r²SCAN+rVV10 gives a surface Hf atom (bonded to 7 O; 1.8 Å below the adsorbate-free surface's top heavy atom) beside intact adsorbed AlMeCl2 on hydroxylated monoclinic HfO2(-111) surface (2.3 terminal OH/nm², 2.3 bridging OH/nm²) (coverage 0.76 per nm²) (remark: a bond of the surface opens) a shortest Hf–O bond length of 2.08 Å and a longest Hf–O bond length of 2.35 Å. r²SCAN+rVV10 gives a Hf atom (bonded to 4 O, and to 2 O of the surface) of intact adsorbed Hf(OMe)4 on hydroxylated anatase TiO2(001), with 4.7 terminal OH per nm² (coverage 0.78 per nm²) (remark: the real surface's full reconstruction is left out) a shortest Hf–O bond length of 1.92 Å, a longest Hf–O bond length of 2.17 Å, a length of the shortest bond from hafnium to surface oxygen of 2.12 Å, a distance from Hf to the farthest surface O atom bonded to it of 2.18 Å and a height above the topmost non-hydrogen atom of the adsorbate-free surface of 0.3 Å.